Simulation summary

| crystal | space group | system | observed | theory | remark | result |
|---|---|---|---|---|---|---|
| sodium nickel manganese oxide NaNi₂MnO₆ | R3 | - | - | r2SCAN+U | - | calculated density 5.00 g cm⁻³; energy relative to competing phases 150 meV per atom; density of states at the Fermi energy 0.42 per eV per atom |
| cesium aluminum oxide Cs₃AlO₃ | C2/m | - | - | DFT-r2SCAN | - | calculated density 4.93 g cm⁻³; energy relative to competing phases 8 meV per atom; energy of cohesion 4.11 eV per atom |
| CuAsSe2 | Pnma | - | - | DFT-HSE06 | - | theoretical direct band gap 0.92 eV |
| double perovskite Ca₂ScNbO₆ | - | - | - | DFT-r2SCAN | - | calculated density 4.28 g cm⁻³; energy relative to competing phases -25 meV per atom; energy of cohesion 6.59 eV per atom |
| lithium zinc vanadate | Cmcm | - | - | DFT-HSE06 | - | theoretical direct band gap 4.64 eV |
| LaGeSbO₆ | P312 | - | - | DFT-HSE06 | - | theoretical energy band gap 5.52 eV |
| sodium lithium scandium oxide NaLiSc₂O₄ | R3̄m | - | - | DFT-r2SCAN | without LO-TO splitting | highest Γ-point phonon frequency 641 cm⁻¹ |
| LaCu₅ intermetallic | Cmcm | - | LaCu5 (P6/mmm): formation enthalpy -75.7 kJ/mol (298 K) | DFT-PBE | - | formation energy -0.12 eV per atom |
| CaAg intermetallic | Cmcm | - | - | DFT-r2SCAN | - | net magnetization 0.00 Bohr magnetons per atom |
| Th2Zn3Sb3N2 | Imm2 | (001) surface | - | PET-MAD | - | MLIP transition-state energy for NH₃ dissociation on MLIP-relaxed structures 1.14 eV; MLIP molecular adsorption energy of NH₃ (MLIP-relaxed structures) -0.91 eV; E_ads(dissociated NH₃, adjacent fragments, MLIP//MLIP) 0.18 eV |
| Al2O3: α-Al2O3 with 4 N added and 2 O removed, in charge state −2, structure 94265b | - | - | - | DFT-r2SCAN | - | energy change from the start -2.68 eV |
| layer of sphalerite-structure GaN 10 micrometres thick containing 2 × 10¹⁵ dopants per cubic centimetre | - | - | - | Quantum ESPRESSO (PBE) | - | reverse bias at breakdown 922 V; log10 tunnel current at BV -6.08 A/cm²; electron drift velocity at breakdown 1.37 10⁷ cm/s |